Calculated properties

r2SCAN predicts that Ba3Ag2Ga4 (space group C2/m) has a Ba 5p PDOS per atom integrated over occupied states of 5.9, a barium 5p band centre (filled states only, Fermi level at zero) of -13.99 eV, an Ag 4d PDOS per atom integrated over occupied states of 9.7, a silver 4d band centre (filled states only, Fermi level at zero) of -5.09 eV, a Ga 4s PDOS per atom integrated over occupied states of 1.5 and a gallium 4s band centre (filled states only, Fermi level at zero) of -5.76 eV. r2SCAN+rVV10 gives SrYSb (space group I4/mmm) a mean Bader atomic volume of strontium of 22.5 Å3, a mean Bader atomic volume of yttrium of 24.8 Å3 and a mean Bader atomic volume of antimony of 52.0 Å3. r2SCAN gives TaNb3Mo4 (space group Pmmm) an elastic constant C44 of 123 GPa, an elastic constant C55 of 57.7 GPa and an elastic constant C66 of 58.1 GPa. r2SCAN gives AgScHfS4 (space group Imma) a bulk modulus divided by modulus of rigidity of 2.88, a longitudinal wave speed c_L of 4.74 km s⁻¹, a v_t of 2.31 km s⁻¹, an average sound velocity of 2.59 km s⁻¹, a Debye temperature of 276 K and a minimum phonon thermal conductivity of 0.67 W/mK.